First-principles data

At the r2SCAN level, orthorhombic KSrRu4P4(001) surface in Cmmm, no. 65 shows a barrier to splitting gaseous N2 in r2SCAN of 1.96 eV, a barrier to splitting adsorbed N2 in r2SCAN of 2.71 eV, a transition-state energy for splitting N2 in r2SCAN of 1.96 eV, an adsorption energy of whole N2 in r2SCAN of -0.74 eV and an energy of N2's fragments side by side in r2SCAN of 0.51 eV.